Within LDA, CuSnO2 (P4mm) (remark: doubtful) is found to have a density of states within about 0.4 eV of the Fermi level of 0.448 states/eV per atom. Within LAK, the neutral Li self-interstitial (Li_{i}) in LiPtF6 (R-3, #148) (supercell size: 32 atoms) is found to have a density of states within about 0.4 eV of the Fermi level of 0.476 states/eV per atom. A B-on-N substitution (BN) in TaNbCN (P3m1, #156) (1 out of 9) was studied in PBE, where its density of states within about 0.4 eV of the Fermi level equals 0.553 states/eV per atom. Neutral antisite Zn on the Pd sublattice (ZnPd) in β-PdZn (P4/mmm, #123) (supercell size: 32 atoms) was studied in SCAN, where its density of states within about 0.4 eV of the Fermi level equals 0.274 states/eV per atom.